{"compound": "Ba6ZnAu", "space_group": "I4/mmm, No. 139", "method": "r²SCAN", "density of states within about 0.2 eV of the Fermi energy [states/eV per atom]": 1.080}